Simulation summary

Formula & Symmetry & Method & Remark & Result \\
\hline
barium thulium oxide (Ba$_3$Tm$_4$O$_9$) & R3 & PBEsol & 4f moments left out & net magnetization 0.00 Bohr magnetons per atom \\
zirconium tantalum nitride (ZrTa$_3$N$_3$) & P6$_3$mc & r²SCAN & - & formation enthalpy -1.26 eV atom⁻¹ \\
TlNO$_2$ & Cmc2$_1$ & r²SCAN & - & net magnetization 0.00 Bohr magnetons per atom \\
copper beryllium indium sulfide (CuBeInS$_3$) & P2$_1$ & r²SCAN & - & theoretical density 4.21 g/cm³; decomposition energy (negative if stable) 30 meV atom⁻¹; cohesive energy E$_c$ 3.96 eV atom⁻¹ \\
rubidium silver selenide (RbAgSe) & P6$_3$/mmc & r²SCAN+rVV10 & - & atomic volume 28.8 Å³/atom \\
intermetallic U$_3$Ni$_3$Bi$_4$ & I-43d & r²SCAN & - & theoretical density 12.82 g/cm³; decomposition energy (negative if stable) -41 meV atom⁻¹; cohesive energy E$_c$ 4.30 eV atom⁻¹ \\
intermetallic LaPd$_3$Pt$_2$ & Imm2 & r²SCAN & - & atomic volume 18.1 Å³/atom \\
MgFe(CN)$_4$ & Cmmm & r²SCAN & - & formation enthalpy 0.06 eV atom⁻¹ \\
Na2CoRuO4 & P2/m & r²SCAN+U & the magnetic order is undecided & net magnetization 0.00 Bohr magnetons per atom \\
praseodymium zirconium titanium arsenide (Pr$_2$ZrTiAs$_2$) & P-4m2 & r²SCAN & - & atomic volume 23.3 Å³/atom \\
strontium silver tantalum oxide (SrAg$_2$Ta$_2$O$_7$) & I4/mmm & HSE06 & - & calculated VBM–CBM gap 2.67 eV \\
thallium cadmium fluoride (TlCdF$_3$) & R3m & HSE06 & - & calculated lowest direct bandgap 5.41 eV \\
sodium lithium chromium fluoride (NaLi$_3$Cr$_3$F$_{12}$) & Pnnn & r²SCAN+U & the magnetic order is undecided & largest local moment 3.14 μ_B; J$_s$ 0.56 T; E(lowest non-FM order) − E(FM) 0.0 meV per magnetic atom \\
EuTiTaO6 & Cm & r²SCAN & - & formation enthalpy -3.27 eV atom⁻¹ \\
calcium gallium nitride (CaGa$_4$N$_4$) & P-3m1 & r²SCANh & - & atomic volume 12.4 Å³/atom \\
potassium lutetium bromide (K$_3$LuBr$_6$) & R3 & r²SCAN0 & - & atomic volume 37.4 Å³/atom \\